DFT results

crystal; symmetry; theory; remark; result; measured
orthorhombic SSeSi(021) surface; Ima2; r²SCAN+rVV10; -; surface energy per unit area 0.12 J/m2; -
monoclinic C2FeY2; C2/m; DFT-r2SCAN; -; enthalpy of formation -0.34 eV per atom; -
cubic Ba2MoO6Y; Fm-3m; time-dependent r²SCAN; -; main EELS peak energy (TDDFT) 26.4 eV; -
monoclinic ordered CuBSe1.5S0.5; C2; Boltzmann equation in r²SCAN; -; "off-diagonal fraction κOD/κL at room temperature (BTE, r2SCAN) 2.00 %; ratio of maximum to minimum directional lattice thermal conductivity at room temperature from the Boltzmann transport equation with the r2SCAN functional 1.12; minimum over directions of the lattice thermal conductivity κl at room temperature from r2SCAN Boltzmann transport 6.75 W m⁻¹ K⁻¹; r2SCAN Boltzmann-equation mean phonon linewidth relative to frequency at room temperature 1.70 %; directionally averaged lattice contribution to the thermal conductivity at room temperature (DFT, r2SCAN) 7.03 W m⁻¹ K⁻¹"; -
zinc-blende GeSi; F-43m; Boltzmann transport at a constant relaxation time (r²SCAN's bands fitted to HSE06's, with spin-orbit coupling); -; "(S²σ)_max for electron doping (CRTA, τ = 10 fs, T = 600 K) 44.1 μW/(cm K²); maximum n-type power factor along the best axis at 600 K (τ = 10 fs) 44.1 μW/(cm K²); maximum p-type power factor at 600 K (τ = 10 fs) 33.0 μW/(cm K²); p-type PF_max (best axis, 600 K, τ = 10 fs) 33.0 μW/(cm K²); inertial (conductivity) effective mass at 10²¹ electrons/cm³ and 600 K 0.37 m_0; Seebeck coefficient at 600 K and an electron concentration of 10²¹ cm⁻³ in the constant relaxation time approximation -76 uV/K"; -
rhombohedral Ca2Rh3Sb; R-3m; DFT-r2SCAN; -; enthalpy of formation -0.69 eV per atom; -
trigonal LaO6SbZr; P312; DFT-r2SCAN; -; "electronic contribution to the dielectric constant 3.89; lowest zone-center optical phonon frequency 96 cm⁻¹; top of the phonon spectrum at Γ with the LO–TO correction applied 690 cm⁻¹; average frequency of the IR-active modes 151 cm⁻¹"; -
Y2C2Te; C2/c; DFT-r2SCAN; -; "mass per unit volume 5.41 g/cc; E_hull (compound itself excluded from the hull) 29 meV atom⁻¹; cohesive energy 6.07 eV per atom; total density of states (TDOS) at EF 0.20 per eV per atom"; -
rhombohedral N2YZr; R-3m; G0W0 from r²SCAN; -; "G0W0 electron lifetime at 2 eV 6.1 fs; G0W0 electron inelastic scattering length at 2 eV 4.5 nm; G0W0 electron inelastic scattering length at 5 eV 1.3 nm; G0W0 quasiparticle lifetime of holes 2 eV below the Fermi level 5.5 fs; hole IMFP at 2 eV (G0W0) 3.9 nm"; -
cubic CuS4Ti2; -; DFT-r2SCAN; -; "largest atom-resolved magnetic moment 0.31 Bohr magnetons; saturation magnetisation μ_0M_s 0.07 T; spin polarization ratio at the Fermi energy (absolute value) 55 %; energy of the lowest non-ferromagnetic order relative to the ferromagnetic state 7 meV per magnetic atom"; -
double perovskite CrFeLa2O6; P21/c; r²SCAN+U; -; "largest atom-resolved magnetic moment 3.97 Bohr magnetons; saturation magnetisation μ_0M_s 0.19 T; energy of the lowest non-ferromagnetic order relative to the ferromagnetic state -24 meV per magnetic atom"; -
monoclinic GaS4Sb; P2/m; AMSET without the carriers' screening of phonons (r²SCAN's bands fitted to HSE06's, with spin-orbit coupling); -; "AMSET-calculated electron mobility μe at 900 K 16 cm2/V·s; AMSET power factor at 900 K and optimal electron doping 9.1 μW/(cm K²); Seebeck coefficient calculated with AMSET at 900 K and an electron concentration of 10¹⁹ cm⁻³ -385 uV/K; maximum n-type thermoelectric figure of merit at 900 K for an assumed κL 0.58; μe (AMSET, 900 K, second-best axis) 14 cm2/V·s; electron POP scattering rate at 900 K (undoped crystal) 217.4 per ps"; -
hexagonal Fe3GaTa2(11-20) surface; P63/mmc; DFT-r2SCAN; -; surface energy per unit area 2.56 J/m2; -
tetragonal Cu2MgS4Si; I-42m; DFT-r2SCAN; -; "mass per unit volume 3.44 g/cc; E_hull (compound itself excluded from the hull) 3 meV atom⁻¹; cohesive energy 4.09 eV per atom"; Cu2MgS4Si (phase not stated): density 3.392 g/cm³ (X-ray density, orthorhombic)
CaB2C2; I4/mcm; r²SCAN with the gap of HSE06, with independent particles; -; "optical constant k of the film at 248 nm 0.77; n_film(248 nm) 1.89"; -
hexagonal Fe3PW2; P63/mmc; DFT-PBEsol; the magnetic order is undecided; "largest atom-resolved magnetic moment 0.71 Bohr magnetons; saturation magnetisation μ_0M_s 0.36 T; spin polarization ratio at the Fermi energy (absolute value) 36 %; energy of the lowest non-ferromagnetic order relative to the ferromagnetic state 1 meV per magnetic atom"; -